compound; symmetry; method; remark; mean electron effective mass [electron masses]
Ba2SnPbO6; #146; DFT (PBEsol); -; 0.44
Cd2Zn2SeTe3; #8; r2SCAN+D4; -; 0.10
LiScNiSn; F-43m; HSE06 hybrid DFT; doubtful; 0.65
CdGe2Br6; #12; rVV10; doubtful; 0.65
K2SnGeTe4; #42; EV93; -; 0.20
NaAsTe2; #166; r2SCAN meta-GGA; -; 0.13
BaSrSe2O8; #164; r2SCAN+D3(BJ)-ATM; -; 0.53
Ca3AsIBr2; #123; r2SCAN meta-GGA; -; 0.37
RbAgHfF6; P312; DFT (PBEsol); -; 0.69
SrSnTeO6; P312; mBJ; -; 0.61
La2InGaO6; #148; r2SCAN+D3(BJ); -; 0.54
Ba4MgSe5; #166; r2SCAN meta-GGA; -; 0.45
Ag3SO4F; #215; optPBE-vdW; -; 0.42
SnGe3Si6; #119; DFT-LDA; doubtful: the gap is so narrow that the bands may be inverted; 0.26
In2Ga2STeSe2; Pm; r2SCAN+D3(BJ); -; 0.18
Al4NAs2Sb; I-4; HSEsol+SOC; -; 0.17
ZrGe2S5Te; Cm; r2SCAN+SOC; -; 0.49
Ag8SF6; R-3; r2SCAN meta-GGA; -; 0.36
Ag2HfSe3; #44; MS-B86bl; doubtful; 0.67
CsRbGa2S4; #5; r2SCAN meta-GGA; doubtful; 0.33
In2Al5As5P2; R3m; r2SCAN meta-GGA; -; 0.34
SnSi5P8; #6; mTASK; doubtful: the cells may differ in a second way, such as a distortion that only some of them made, so their differences needn't come from the stated change; 0.38
KGeH3; #160; r2SCAN meta-GGA; -; 0.65
Be4SeTe3; #115; mBEEF; -; 0.39
Ga4AlAs5; I-4; DFT-LDA; -; 0.05
Pb6S3Se2Te; #156; HISS; doubtful; 0.30
AuAlSe2; #49; r2SCAN+rVV10+SOC; -; 0.41
Rb2Sb2STe3; P1; AM05; -; 0.82
InAlBP3; #8; r2SCAN meta-GGA; -; 0.35
MgLu2HfO6; R3; HSE06 hybrid DFT; -; 0.44
NaIn2GaBr4; #10; r2SCAN meta-GGA; -; 0.31
Zn4S2SeTe; Amm2; PBEsol+D3(BJ); -; 0.13